First-principles data

gas-phase dissociation AlH2(OtBu) → AlH2 + OtBu / CCSD(T)//ωB97X-D3(BJ) (remark: not checked against measurements) / dissociation energy at 0 K: 5.10 eV
ScAl7N8 [Cm], Ni on Al's site, an ordered alloy, on the 2a site with 4 N neighbours at a mean 1.91 Å / DD-RSH-CAM (remark: less sure for a partly filled d or f shell; the carriers may be the host's own; a charge may not be stable; this method missed its lab check) / transition level (+4/+1) above E_v: 0.58 eV / transition level (+4/+1) below E_c: 5.44 eV
diamond-cubic Ge [Fd-3m], Mn on Ge's site, net spin 3 μB at charge 0 and 4 μB at charge -1 / HSE (remark: may be a broken-symmetry spin state; such values missed their lab check) / reorganisation energy λ for q = 0, starting at the q = -1 equilibrium geometry: 0.03 eV / Huang–Rhys factor for lattice relaxation after the charge-state change -1 → 0, evaluated in charge state 0: 4.7 / effective phonon frequency ħΩ for charge state 0 in the 0/-1 configuration coordinate diagram: 7 meV / reorganisation energy λ for q = -1, starting at the q = 0 equilibrium geometry: 0.05 eV / Huang–Rhys factor for lattice relaxation after the charge-state change 0 → -1, evaluated in charge state -1: 5.0 / effective phonon frequency ħΩ for charge state -1 in the 0/-1 configuration coordinate diagram: 10 meV
w-AlN:Sb with Sb at 33.3% of cation sites, fully relaxed Al32Sb16N48 supercell, one special quasi-random structure / r²SCAN+rVV10 (remark: this method missed its lab check; the gap is narrow, which makes responses unsure) / ε_∞ perpendicular to c: 9.31 / ε_∞ parallel to c: 8.33
In-Ga-Zn oxide (amorphous, 2:1:2 metal atomic ratio), In atom (bonded to 6 O at 2.10 to 2.60 Å), no defects, quench #3 / r²SCAN with semicore states (remark: such values missed their lab check, which had only other elements; a learned potential made the glass; the sign means little, as η is near 1) / C_Q(¹¹⁵In): 128 MHz
Cu2O(100) with 5.6 bridging OH per nm² (a model of copper's native oxide), H2 adsorbed on a full inhibitor layer of acetic acid (bound by AcOH + OH* → C2H3O2* + H2O; 5.6 per nm²), 1.43 nm² cell / rev-vdW-DF2//r²SCAN+rVV10 (remark: r2SCAN+rVV10 missed its lab check on layers' densities and losses; the reference surface relaxed to a lower form) / molecular adsorption energy, E(surface + molecule) − E(surface) − E(molecule): -0.04 eV
F-terminated Si(100)-(2×1), one F per dimer atom, etch step (*Si)SiF3 → *SiF + SiF2(g) (SiF2 leaving; once the site has reacted with 2 F2; Ge in place of one of the site's Si neighbours), 1.18 nm² supercell / r²SCAN+rVV10 / Si-F distance of the newly formed bond in the product: 1.61 Å
gaseous GaCl(OH2), name: aquachlorogallium / ωB97M-V//ωB97X-D3(BJ) / multiplicity of the electronic ground state: 1
gas-phase ion-pair dissociation e⁻ + PdH2 → PdH⁺ + H⁻ + e⁻ / PBE0-D3(BJ)//ωB97X-D3(BJ) (remark: not checked against measurements; a species has a lower, rearranged form) / thermochemical reaction threshold ΔE(0 K): 9.28 eV
InGaZnO4 in a low-density amorphous state at 4.75 g/cm³, O atom (neighbours Ga at 1.89 Å (which has 4 O), In at 2.10 Å (5 O), In at 2.11 Å (4 O); 3.02 Å from the defect) at an O vacancy (charge +1; the missing O was bonded to 1 In and 2 Ga; nearest metals In at 1.8 Å, Ga at 1.8 Å, Ga at 2.8 Å, Ga at 3.2 Å and Zn at 3.6 Å) / HSE06 on r²SCAN geometries (remark: not checked against measurements; a learned potential made the glass; this form is never the stable one in HSE06) / oxygen-17 isotropic hyperfine coupling (HFC): -84.0 MHz / smallest-magnitude principal value of the ¹⁷O hyperfine tensor: -74.0 MHz / intermediate-magnitude principal component of the oxygen-17 hyperfine interaction: -74.0 MHz / ¹⁷O hyperfine tensor eigenvalue of greatest magnitude: -106 MHz
bare amorphous Al2O3, MoF6 adsorbed, 1.11 nm² cell / transition-state theory on rev-vdW-DF2//r²SCAN+rVV10 (remark: this method missed its lab check on desorption; one patch of a glass that a learned potential made; the adsorbed molecule has a nearly broken bond) / Arrhenius activation energy of molecular desorption at 250 °C: 2.05 eV / log10(k_des/s⁻¹) for molecular desorption at 150 °C: -6.4 / log10(k_des/s⁻¹) for molecular desorption at 250 °C: -1.8 / log10(k_des/s⁻¹) for molecular desorption at 350 °C: 1.4 / log10(k_des/s⁻¹) for molecular desorption at 450 °C: 3.6
bcc W(110) / one sheet of graphene / fcc Cu(111) junction, listed bottom to top, matched 7:9:9 in surface cells, largest strain 2.6%, twist angles 6° then 0° between close-packed rows of neighbouring layers, using the sheet's zigzag rows / PBEsol + Landauer transport (remark: the same calculation in r2SCAN missed its lab check on sharp joins of pure metals; an idealized interface) / resistance–area product (RA): 4.60 fΩ m² / mean electron reflection probability for incidence from the lower W: 80.6 % / mean probability of electron backscattering into the upper Cu for incidence from that side: 84.2 % / ballistic Landauer conductance per unit area: 0.1790 ×10¹⁵ S/m²
diamond (C), pair made of a native carbon interstitial and a substitutional nitrogen dopant (C_i–N_C), most stable configuration of each charge state / r²SCAN / donor level (+1/0) above E_v: 0.21 eV / pressure dependence of the (+1/0) level above E_V, d(E_T − E_V)/dP: 0 meV/GPa / pressure coefficient of E_C − ε(+1/0): 5 meV/GPa
α-quartz SiO2 [P3221], pair made of a magnesium atom occupying a silicon lattice site and an arsenic atom occupying a silicon lattice site (Mg_Si–As_Si), charge -1, atom: As with 4 O at 1.62 to 1.71 Å, part of the defect / HSE06 ΔSCF on r²SCAN geometries (remark: such values missed their lab check) / As 3d binding energy minus that of arsenic substituting for silicon in charge state +1: -2.43 eV
Al(CH3)2* → Al(CH3)* + CH3* on Al-terminated Al3Ti(110) / harmonic transition-state theory on rev-vdW-DF2 (remark: this method missed its lab check on barriers; no saddle, as the path falls straight to the products) / decadic logarithm of the forward rate coefficient in s⁻¹ at 200 °C: 12.0 / decadic logarithm of the forward rate coefficient in s⁻¹ at 300 °C: 12.0 / decadic logarithm of the forward rate coefficient in s⁻¹ at 400 °C: 12.0 / log10 of the reverse reaction rate per site in s⁻¹ at unit coverages and 300 °C: 11.5
LaOs2Si2 [I4/mmm] / RPBE (remark: not checked against measurements) / electron-phonon interaction constant lambda: 0.274 / λ_tr along the a axis: 0.290 / transport electron-phonon coupling strength λ_tr for current along c: 0.306 / ω_log: 16.3 meV
amorphous WO3 with 4.1 OH per nm² (a model of tungsten's native oxide), reaction [C2H3O2]* + Ru(EtCp)2 → EtCp* + [C2H3O2]Ru(EtCp) (Ru(EtCp)2 = bis(ethylcyclopentadienyl)ruthenium) at a full inhibitor layer of acetic acid (bound by AcOH + OH* → C2H3O2* + H2O; 3.4 per nm²), 1.46 nm² cell / HSE06-D3(BJ)//r²SCAN+rVV10 (remark: not checked against measurements; its electronic state is in doubt; one patch of a glass that a learned potential made) / ΔE_rxn (separated reactants → separated products): 3.22 eV
amorphous SiBCN with 8 at.% H (Si28B24N54C8H10 model), reaction B-C + H2O → B-OH + H-C of one molecule with one B-C bond, average of 3 typical bonds / r²SCAN+rVV10 (remark: this method missed its lab check on reaction energies; the glass is a bond-switching model; this glass's gap and easiest reactions may be those of defects; many such bonds gave no path) / product-state energy with the free molecule plus empty glass as the zero of energy (negative = more stable): -0.29 eV
wurtzite GaN [P63mc], interstitial Pt, in the growth that favours it most, with chemical potentials relative to the elements of -1.36 eV for Pt / r²SCAN with HSE06 band edges (remark: a lower state may be missing; not checked against measurements) / formation energy at the VBM for charge state +2: 6.08 eV / formation energy at the VBM for charge state +1: 6.85 eV / formation energy at the VBM for charge state 0: 8.41 eV / formation energy (E_F = E_g/2): 8.41 eV
CH3NH2* on Co(0001) / optB88-vdW//rev-vdW-DF2 (remark: the same calculation in rev-vdW-DF2 missed its lab check on binding energies) / ΔG_ads (harmonic approximation, 200 °C, 10 Pa): 0.16 eV / ΔG_ads (harmonic approximation, 300 °C, 10 Pa): 0.40 eV / ΔG_ads (harmonic approximation, 400 °C, 10 Pa): 0.65 eV
clean (111) surface of copper, reaction MoCl5 → MoCl4* + Cl* at a full inhibitor layer of butanethiol (bound by BuSH → C4H9S* + ½ H2; 6.1 per nm²), less one molecule per cell,, surface cell area 1.48 nm² / rev-vdW-DF2//r²SCAN+rVV10 (remark: not checked against measurements; includes a rearrangement of the surface; the inhibitors move aside, over an unknown barrier; the top may be a constrained point on the way into the layer) / saddle-point energy relative to the isolated reactants: -0.64 eV / shift of the transition-state energy by the inhibitor, inhibited less uninhibited surface, each at its best site: 1.75 eV
Ta2N [P-3m1], randomly distributed substitutional S on N sites, c = 3.0/100 per lattice site, or 9% relative to N sites only, static ions, directional average / LDA + Kubo-Greenwood on PBEsol geometries (remark: not checked against measurements) / ρ_res: 22.6 μΩ·cm / residual electrical resistivity normalized by defect concentration: 7.5 μΩ cm per % of sites
the aqueous conversion of [MnF(OH)(H2O)4]⁺ (octahedral, quintet) to [MnF(OH)(H2O)3]⁺ (square pyramidal, quintet), balanced by liquid water / ωB97M-V/SMD//B3LYP-D4 with no outer waters (remark: not checked against measurements) / standard Gibbs free energy change at 25 °C: 24.0 kJ/mol
reaction MoH2Cp2* → MoH2(Cp)* + (Cp)* on Mo(110) precovered with 11.4 H per nm², supercell area of 1.75 nm² / harmonic transition-state theory on RPBE//rev-vdW-DF2 (remark: may be too fast, as any rise to the separated fragments isn't counted) / log10(s_r) at 300 °C, with s_r the reactive sticking coefficient without blocking by the layer: 0.0